With r2SCAN+rVV10, we obtain for PuFeRbS3 (No. 11) a nearest neighbours (Fe–S) of 2.28 Å, a nearest neighbours (Pu–S) of 2.75 Å and a nearest neighbours (Rb–S) of 3.32 Å. Calculations on CaLa2Ni6Pt3 (R-3m) with r2SCAN yield a mean Bader charge (Ca) of 1.39 e, a mean Bader charge (La) of 1.32 e, a mean Bader charge (Ni) of -0.21 e and a mean Bader charge (Pt) of -0.92 e. With r2SCAN+rVV10, we obtain for Cr4GeTe8 (F-43m) a states at the Fermi level of 0.27 per eV per atom. Calculations on Ce4O3N (No. 221) with r2SCAN yield a volume of 15.9 Å³ per atom. Calculations on Pd9NiTa2 (No. 123) with r2SCAN yield a volume of 14.9 Å³ per atom. Calculations on C12H10N6 (No. 2) with r2SCAN+rVV10 yield a formation energy of 0.08 eV per atom. Calculations on C9H14O6 (No. 4) with HSE06 yield a theoretical band gap of 5.98 eV. With r2SCAN+rVV10, we obtain for LiHg2I (Cmcm) a field gradient Vzz (Li) of 0.02 ×10²¹ V/m², a field gradient Vzz (I) of 3.98 ×10²¹ V/m², a field gradient's asymmetry (I) of 0.96, a quadrupole coupling size (I) of 66.2 MHz and a highest NQR line (I) of 17.6 MHz.